Computed values

crystal & case & functional & remark & result \\
\hline
amorphous In-Ga-Zn-O (In:Ga:Zn = 3:2:1) & In atom (bonded to 4 O; to 5 O without the defect; 3.27 Å from the defect) at an O vacancy holding two H (charge +2; as one H on metal and a hydroxyl; the missing O was bonded to 2 In and 1 Ga; nearest metals In at 2.0 Å, In at 2.1 Å, Ga at 2.8 Å, Ga at 3.0 Å and Ga at 3.4 Å) & LAK on r2SCAN geometries & such values missed their lab check, which had only other elements; a learned potential made the glass & ¹¹⁵In C_Q -293 MHz \\
non-crystalline In-Zn oxide of metal composition In:Zn = 5:1 & In atom (bonded to 5 O; 3.22 Å from the defect) at interstitial H (charge +1; as a hydroxyl; nearest metals In at 2.7 Å, Zn at 2.7 Å, In at 2.8 Å, In at 2.9 Å and In at 3.2 Å) & DFT (r2SCAN) & such values missed their lab check, which had only other elements; a learned potential made the glass; includes a lasting rearrangement of the glass & ¹¹⁵In C_Q 136 MHz; asymmetry η$_{Q}$ of the quadrupole coupling tensor 0.58 \\
amorphous In2O3 & In atom (bonded to 6 O at 2.14 to 2.29 Å), defect-free, quenched sample 6 & HSE06 on r2SCAN geometries & such values missed their lab check, which had only other elements; a learned potential made the glass & ¹¹⁵In C_Q 133 MHz \\
amorphous In-Ga oxide (In:Ga = 1:1) & In atom (bonded to 5 O; 3.96 Å from the defect) at an O vacancy (charge 0; the missing O was bonded to 3 Ga; nearest metals Ga at 1.5 Å, Ga at 1.6 Å, Ga at 2.4 Å, In at 3.4 Å and Ga at 3.4 Å) & HSE06 on r2SCAN geometries & such values missed their lab check, which had only other elements; a learned potential made the glass; the sign means little, as η is near 1 & ¹¹⁵In C_Q 203 MHz \\